DFT results

Compound & Space group & Case & Theory & Remark & Result \\
\hline
ZrPtS$_{4}$ & P2/c, No. 13 & - & HSE06+D3 & - & E − E(P2/m ordering) -13.59 meV/atom \\
IrNi & I4$_{1}$/amd, No. 141 & - & r²SCAN-L & - & electronic density of states near the Fermi level (within about 0.2 eV) 1.169 states/eV per atom; average Fermi velocity 3.269 10⁵ m/s \\
InB4N2As3 & R3m & - & PET-OMat-S (machine-learned potential) & without LO-TO splitting & highest Γ-point phonon frequency 974 1/cm \\
FeCo$_{2}$Sn & P4/mmm, No. 123 & - & PBEsol+SOC & - & electronic density of states near the Fermi level (within about 0.2 eV) 0.922 states/eV per atom; maximum spin magnetic moment on a single atom 2.778 Bohr magnetons; max. abs. orbital moment on a single atom 0.077 Bohr magnetons \\
tetragonal SrSnO$_{3}$ & - & -1.5% biaxial strain in the (001) plane & DFT-r2SCAN & - & CBM effective mass 0.31 mₑ \\
TaCrIr$_{6}$ & P4/mmm, No. 123 & - & DFT (LDA) & - & lowest zone-centre optic mode frequency (negative when imaginary) 113.8 1/cm \\
SrCu$_{2}$S$_{2}$ & P$\bar{3}$m1, No. 164 & - & MS0 & - & average volume per atom 18.5 Å^3/atom \\
Ta$_{3}$MoCo$_{2}$Cu$_{2}$ & P4mm, No. 99 & - & SevenNet-l3i5 (machine-learned potential) & - & lowest zone-centre optic mode frequency (negative when imaginary) 21.60 1/cm \\
MgSc$_{2}$SnO & P4/mmm, No. 123 & - & DFT-r2SCAN & - & electronic density of states near the Fermi level (within about 0.2 eV) 0.583 states/eV per atom \\
AuScO$_{2}$ & R$\bar{3}$m, No. 166 & on the lattice of AgScO2 & DFT-HSE06 & - & CBM effective mass 0.59 mₑ \\
HfFeBC & P4/nmm, No. 129 & - & DFT-PBEsol & not the ground state & formation enthalpy -0.63 eV atom⁻¹ \\
Ru$_{2}$RhAl$_{4}$ & R$\bar{3}$m, No. 166 & - & PET-OMat-S (machine-learned potential) & - & lowest zone-centre optic mode frequency (negative when imaginary) 110.1 1/cm \\